WSm2N4 (space group Fddd, #70) by G0W0@r2SCAN, before the exciton (remark: 4f levels left out) → one-shot GW bandgap before subtracting the exciton binding energy 2.36 eV